When an O atom (bonded to 2 In and 1 Ga; 2.46 Å from the defect) at interstitial H (charge +1; as a hydroxyl; nearest metals Zn at 2.4 Å, Ga at 2.5 Å, In at 2.8 Å, In at 2.9 Å and Zn at 2.9 Å) in InGaZnO4 with an amorphous structure is calculated with HSE06 on r2SCAN geometries (remark: such values missed their lab check; a learned potential made the glass; includes a lasting rearrangement of the glass; the sign means little, as η is near 1), the ¹⁷O quadrupole coupling constant (C_Q) is -5.24 MHz.